formula; system; theory; remark; log rate (base 10, s⁻¹ per free site) with the gas at 1 Torr as the initial state, at 400 °C; log rate (base 10, s⁻¹ per free site) with the gas at 1 Torr as the initial state, at 600 °C; log rate (base 10, s⁻¹ per free site) with the gas at 1 Torr as the initial state, at 800 °C; log rate (base 10, s⁻¹ per free site) with the gas at 1 Torr as the initial state, at 1000 °C
clean Si(001) 2×1; "reaction Si2Cl6(g) → Si2Cl5* + Cl* (dissociative adsorption; the two halves go to the two atoms of one dimer) at whichever two nearby dimer atoms give the lowest path (bare Si and bare Si), 2.36 nm² slab cell"; transition-state theory on RPBE//r2SCAN+rVV10; "r2SCAN+rVV10 missed its lab check on barriers; a lower path may exist"; -4.5; -3.3; -2.6; -2.0